Crystal & System & Functional & Remark & Result \\
\hline
gaseous GeCl2(SMe2) & name: dichloro(dimethyl sulfide)germanium & ωB97M-V without VV10//ωB97X-D3(BJ) & not checked against measurements & electronic contribution to the mean static polarizability 16.5 Å^3 \\
a 3-atom Ta cluster on bare WC(0001), ending in W & lowest form found, unreacted with the surface & RPBE & the same calculation in r2SCAN+rVV10 missed its lab check & energy gain per atom on clustering of isolated adatoms (positive if clustering is favourable) 0.62 eV; detachment energy of one atom to an isolated adatom 1.19 eV; formation energy per atom with respect to bulk metal 1.02 eV; cohesive energy per atom of the adsorbed cluster, including its bonding to the surface, vs. free atoms (positive = bound) 6.46 eV \\
Ta(NH$_2$)F$_5$_ad on N-term. ε-TaN(10-11) & - & rev-vdW-DF2 & this method missed its lab check; a bond is so stretched that an adsorbate may be little more than its pieces; some starts fell apart, so it may be short-lived & formation energy relative to Ta(s), HF(g), NH$_3$(g) and H$_2$(g) -9.40 eV \\
reaction SiClOC(CH3)(CHC(CH3)(O))* → acac* + SiCl* on Ni/Si-terminated NiSi(010) (axes b < a < c) & acac: acetylacetonate & optB88-vdW//rev-vdW-DF2 & not checked against measurements & reaction energy with each species adsorbed separately -0.24 eV \\